Computed values

According to r²SCAN+U, Ba2NiO6U (Fm-3m, #225) (remark: without scattering by spins) has a BTE-calculated LTC along the a axis at 300 K using r2SCAN+U of 4.59 W/(m K), a lattice contribution to the thermal conductivity along b at 300 K (Peierls–Boltzmann equation, r2SCAN with a Hubbard U correction) of 4.59 W/(m K), a lattice thermal conductivity along the c axis at 300 K (BTE, r2SCAN+U) of 4.59 W/(m K), a r2SCAN+U Boltzmann-transport lattice thermal conductivity κ_l along the highest-κ direction at 300 K of 4.59 W/(m K) and an average lattice thermal conductivity of the isotopically pure crystal at 300 K (BTE, r2SCAN+U) of 4.60 W/(m K). At the r²SCAN+U level, Cu3Ge5K2O14 (P-1, #2) (remark: without scattering by spins) shows a BTE-calculated LTC along the a axis at 300 K using r2SCAN+U of 1.87 W/(m K), a lattice contribution to the thermal conductivity along b at 300 K (Peierls–Boltzmann equation, r2SCAN with a Hubbard U correction) of 2.07 W/(m K), a lattice thermal conductivity along the c axis at 300 K (BTE, r2SCAN+U) of 2.14 W/(m K), a r2SCAN+U Boltzmann-transport lattice thermal conductivity κ_l along the highest-κ direction at 300 K of 3.12 W/(m K) and an average lattice thermal conductivity of the isotopically pure crystal at 300 K (BTE, r2SCAN+U) of 2.27 W/(m K).